With PBE, we obtain for SiGeN$_{2}$O in P2$_{1}$, No. 4 a density of 3.646 g/cc, a mean nearest-neighbour (NN) spacing of 1.707 Å, a unit cell dimension a of 5.411 Å, a lattice parameter b of 5.028 Å, a lattice constant c of 5.425 Å and a conventional unit cell angle β of 116.7 deg.

With PBE, we obtain for Li$_{4}$Ag$_{4}$SO$_{3}$ in Imm2, No. 44 a density of 4.736 g/cc, a mean nearest-neighbour (NN) spacing of 2.044 Å, a unit cell dimension a of 3.967 Å, a lattice parameter b of 9.591 Å, a lattice constant c of 9.940 Å and a mean interatomic distance between oxygen and its 6 nearest neighbouring atoms of 2.085 Å.